Calculated properties

Calculations on C<sub>16</sub>H<sub>14</sub>N<sub>2</sub>O<sub>4</sub>Pb in C2/c with r2SCAN+rVV10 yield a mean Bader basin volume V<sub>Bader</sub> of N of 13.6 Å³, a mean Bader basin volume V<sub>Bader</sub> of H of 6.6 Å³, a mean Bader basin volume V<sub>Bader</sub> of Pb of 22.9 Å³, a mean Bader basin volume V<sub>Bader</sub> of C of 9.9 Å³ and a mean Bader basin volume V<sub>Bader</sub> of O of 17.0 Å³.
Calculations on Ra2MgPoO6 in Fm-3m with HSE yield a computed smallest direct band-gap energy E<sub>g</sub>,dir of 1.79 eV, a computed band gap in the presence of spin-orbit coupling of 1.83 eV and a computed E<sub>g</sub>^dir (with SOC) of 1.83 eV.
Calculations on CaMgAuGa in Cmc2<sub>1</sub> with r²SCAN yield a density of states at the Fermi level with spin-orbit coupling of 0.39 per eV per atom.
Calculations on LiSeF<sub>5</sub> in Cc with r²SCAN yield a shortest Se–F bond length of 1.71 Å and a shortest Li–F bond length of 1.86 Å.
With r²SCAN, we obtain for ordered PtGa<sub>0.25</sub>Al<sub>0.75</sub> in R3 a magnitude of e²qQ/h at the Al site of 4.72 MHz and a highest pure quadrupole resonance frequency of aluminum of 1.41 MHz.
With r²SCAN, we obtain for Pd<sub>7</sub>Ga in Fm-3m a G of 45.4 GPa, an elastic modulus (E) of 126 GPa, a Poisson coefficient of 0.39, a ρ of 11.5 g/cm3, a hydrostatic bulk modulus of 183 GPa and an A^U of 1.2.
Calculations on Rh<sub>2</sub>Ir<sub>7</sub>Pt in P-1 with r²SCAN yield a reflectance at 450 nm of 76 %, a reflectance at 550 nm of 76 %, a reflectance at 633 nm of 77 % and a reflectance at 650 nm of 77 %.
Calculations on C<sub>10</sub>H<sub>10</sub>N<sub>4</sub>O in Cc with r2SCAN+rVV10 yield a mean Bader effective charge Q<sub>B</sub> of C of 0.24 e, a mean Bader effective charge Q<sub>B</sub> of H of 0.16 e, a mean Bader effective charge Q<sub>B</sub> of O of -0.63 e and a mean Bader effective charge Q<sub>B</sub> of N of -0.85 e.
Calculations on ScHf<sub>4</sub>Co<sub>5</sub> in P4/mmm with r²SCAN yield a Sc 3d PDOS at E<sub>F</sub> (states/eV/Sc atom) of 0.32, a Hf 5d PDOS at E<sub>F</sub> (states/eV/Hf atom) of 0.40 and a Co 3d PDOS at E<sub>F</sub> (states/eV/Co atom) of 0.15.
Calculations on Mg<sub>3</sub>RhGa in Pmmn with r²SCAN yield a reflectance trough wavelength of 570 nm and a R at the reflectance dip of 55 %.
With r²SCAN, we obtain for ZrFe5 in P6/mmm a Zr 4d PDOS at E<sub>F</sub> (states/eV/Zr atom) of 0.46 and a Fe 3d PDOS at E<sub>F</sub> (states/eV/Fe atom) of 0.39.
With r²SCAN, we obtain for LaIrSn3 in Pmn21 an atomic volume of 25.7 Å^3/atom.